DFT results

| compound | system | functional | remark | trap energy ET − EV for the +1/0 transition, with respect to the ZnO valence band [eV] |
|---|---|---|---|---|
| O vacancy with added NH near the interface of amorphous Al2O3 on ZnO(11-20) | d_int = 0.5 Å (in a-Al2O3, from interface #1) | HISS | one site in one model; a metastable level in HSE06; the passivant doesn't stay bonded at the defect; the same calculation in HSE06 missed its lab check | 1.47 |